Q: What does PET-OMat-S (machine-learned potential) give for Cu2Ga2Se3S [C2]?
A: The VRH shear modulus G is 29.22 GPa, the polycrystalline Young's modulus (Hill) is 75.98 GPa, the maximum phonon frequency at Γ (simulation cell) is 304.0 1/cm, the CuGaSe2–CuGaS2 mixing energy (I-42d endmembers as reference) is 3.796 meV atom⁻¹, the VRH Poisson's ratio is 0.300 and the polycrystalline P-wave velocity is 4.466 km/s.

Task: estimate the MACE-MPA-0 (machine-learned potential) result for KNaTl2I4 [P2/m].
Answer: VRH shear modulus G 6.01 GPa, polycrystalline Young's modulus (Hill) 15.64 GPa, VRH Poisson's ratio 0.302, polycrystalline P-wave velocity 2.117 km/s, S-wave velocity of the polycrystalline material 1.128 km/s and θD^el 107.1 K

Task: estimate the SevenNet-l3i5 (machine-learned potential) result for BaCaAu2Ag2 [P-3m1].
Answer: VRH shear modulus G 13.75 GPa, polycrystalline Young's modulus (Hill) 37.63 GPa, elastic stiffness coefficient c11 88.05 GPa, elastic stiffness coefficient c12 59.43 GPa, elastic stiffness coefficient c13 26.22 GPa and elastic stiffness coefficient c33 55.35 GPa

Q: What does PET-OMAD-S (machine-learned potential) give for W2VSi6 [Fmmm]?
A: The VRH shear modulus G is 159.0 GPa, the polycrystalline Young's modulus (Hill) is 378.0 GPa, the VRH Poisson's ratio is 0.189, the polycrystalline P-wave velocity is 7.083 km/s, the S-wave velocity of the polycrystalline material is 4.388 km/s and the θD^el is 610.8 K.

Task: estimate the Stillinger-Weber (force field) result for Hg3STeSe [P21].
Answer: VRH shear modulus G 18.35 GPa, polycrystalline Young's modulus (Hill) 49.33 GPa, maximum phonon frequency at Γ (simulation cell) 336.6 1/cm, Hg3SSe2–Hg3STe2 mixing energy (Cmc21 endmembers as reference) 2.263 meV atom⁻¹, VRH Poisson's ratio 0.344 and polycrystalline P-wave velocity 3.089 km/s

Q: What does EAM (force field) give for TaAu5 [C2/m] (remark: doubtful: it relaxed to a cell whose proportions differ from the given one's by over 8%)?
A: The VRH shear modulus G is 16.80 GPa, the polycrystalline Young's modulus (Hill) is 48.55 GPa, the VRH Poisson's ratio is 0.445, the polycrystalline P-wave velocity is 3.027 km/s, the S-wave velocity of the polycrystalline material is 0.953 km/s and the θD^el is 124.6 K.

Q: What does GGA-PBEsol give for Mg3Hg2ZnTe6 [P3m1]?
A: The VRH shear modulus G is 13.44 GPa, the polycrystalline Young's modulus (Hill) is 36.23 GPa, the elastic stiffness coefficient c11 is 61.37 GPa, the elastic stiffness coefficient c12 is 30.56 GPa and the elastic stiffness coefficient c13 is 26.96 GPa.

Q: What does PET-OMat-S (machine-learned potential) give for SnGeN2 [P63/mmc]?
A: The VRH shear modulus G is 105.0 GPa, the polycrystalline Young's modulus (Hill) is 246.9 GPa, the elastic stiffness coefficient c11 is 223.8 GPa, the elastic stiffness coefficient c12 is 64.26 GPa, the elastic stiffness coefficient c13 is 41.68 GPa and the elastic stiffness coefficient c33 is 433.7 GPa.